Simulation summary

At the RPBE level, grain boundary diffusion of Te along the Σ5 (310)[001] symmetric tilt grain boundary in fcc Rh (remark: the same calculation in r2SCAN missed its lab check; may depend on the cell's width) shows a tellurium interstitial or interstitialcy migration barrier in the [001] direction of 0.53 eV.